monoclinic HfO2 [P21/c], Sn on Hf's site next to Y on Hf's site, charge +1, spin 1, about C1 symmetry, nucleus: O with 3 Hf at 2.15 to 2.20 Å and 1 O at 2.25 Å, 4.55 Å from the atom with the most spin; HSE06; principal component of A(¹⁷O) with the smallest absolute value: 20.2 MHz; ¹⁷O principal hyperfine coupling constant (middle by magnitude): 20.6 MHz; ¹⁷O HFC principal value A_ii (greatest in magnitude): -125 MHz; core-polarization contribution to the ¹⁷O isotropic hyperfine coupling constant: 41.5 MHz